Computed values

Formula	Case	Functional	Remark	Bonded C–H distance [Å]	Shortest C–C bond [Å]	Largest bonded C–C distance [Å]	Distance from C to the nearest surface W atom [Å]	Maximum bond length r_max(C–W_surf) [Å]	Height h above the top non-H atom of the adsorbate-free slab [Å]
bare W(110) surface	C atom (bonded to H and 2 C, and to 3 W of the surface) of intact adsorbed ZrCp(NMe2)3, coverage 0.88 per nm²	r2SCAN+rVV10	partly dissociated, with a bond stretched by over 18%	1.11	1.49	1.52	2.39	2.60	1.8